With v2-sregTM, we obtain for PuSi2 [P6/mmm, #191] (remark: not the ground state) a density of states within about 0.4 eV of the Fermi level of 1.527 states/eV per atom, a spin polarisation near the Fermi level of 60.03 % and a largest spin moment on one atom of 5.006 μB.
With vdW-DF-cx, we obtain for ZrRh8Sb2 [Immm, #71] a density of states within about 0.4 eV of the Fermi level of 0.823 states/eV per atom.
Calculations on Pd substituting for Ru (site 1 of 5) in Ru4Ir [P-6m2] (12.5% Pd) with HSE12s yield a density of states within about 0.4 eV of the Fermi level of 0.694 states/eV per atom.
With r²SCAN, we obtain for Sr2RuCuZn6 [C2/m, #12] a density of states within about 0.4 eV of the Fermi level of 0.419 states/eV per atom.
Calculations on Pt substituting for Ta in rock-salt TaC [Fm-3m] (1 in 16) with DFT-LDA yield a density of states within about 0.4 eV of the Fermi level of 0.364 states/eV per atom.
Calculations on a neutral vacant Cs site in Cs2BiF6 [P-3m1, #164] (27-atom simulation cell) with r²SCAN (remark: doubtful: the average over energy may be far from the value at the Fermi level itself, and can even change the other way) yield a density of states within about 0.4 eV of the Fermi level of 0.316 states/eV per atom.
Calculations on Y2Pd4CuGa3 [P-4m2, #115] with GGA-PBEsol yield a density of states within about 0.4 eV of the Fermi level of 0.527 states/eV per atom.
With r²SCAN, we obtain for InTiO2 [C2/m, #12] a density of states within about 0.4 eV of the Fermi level of 0.591 states/eV per atom, a shear modulus (Hill average) of 54.01 GPa, a Young's modulus (Hill average) of 143.4 GPa, a Poisson's ratio (Hill average) of 0.328, a longitudinal speed of sound in a polycrystal of 6.108 km/s and a transverse speed of sound in a polycrystal of 3.092 km/s.
Calculations on Pb replacing Au in B11 TiAu (1/16 substitution) with r2SCAN+SOC (remark: doubtful: the average over energy may be far from the value at the Fermi level itself, and can even change the other way) yield a density of states within about 0.4 eV of the Fermi level of 0.526 states/eV per atom.
Calculations on S substituting for P in BaSrPd2P2 [P-3m1] (1 in 8) with DFT-LDA (remark: doubtful) yield a density of states within about 0.4 eV of the Fermi level of 0.545 states/eV per atom.
Calculations on a neutral F interstitial in TaSn2Pt2Se10 [P-3m1, #164] (45-atom simulation cell) with rev-vdW-DF2 yield a density of states within about 0.4 eV of the Fermi level of 0.188 states/eV per atom.
Calculations on Zr3Rh2PdAlIn2 [Amm2, #38] with r²SCAN yield a density of states within about 0.4 eV of the Fermi level of 0.468 states/eV per atom and an energy of mixing from Zr3Rh2PdAl3 and Zr3Rh2PdIn3 in the P-62m structure of -9.559 meV/atom.
Calculations on Cl replacing Te (site 1 of 4) in ZrSeTe [Cm, #8] (1/12 substitution) with SG4 yield a density of states within about 0.4 eV of the Fermi level of 0.307 states/eV per atom.
Calculations on ordered Zr3Ga0.5Al0.5 [P-6m2, #187] with r²SCAN yield a density of states within about 0.4 eV of the Fermi level of 0.813 states/eV per atom.
Calculations on Mo replacing vanadium in Ti3VN4 [Cmmm, #65] (1/4 substitution) with HSE yield a density of states within about 0.4 eV of the Fermi level of 0.321 states/eV per atom.
With EV93, we obtain for Br replacing O (site 1 of 2) in paramelaconite (Cu4O3) (1/12 substitution) a density of states within about 0.4 eV of the Fermi level of 0.481 states/eV per atom, a spin polarisation near the Fermi level of -1.40 %, a net spin moment of the cell of 1.837 μB and a largest spin moment on one atom of 0.398 μB.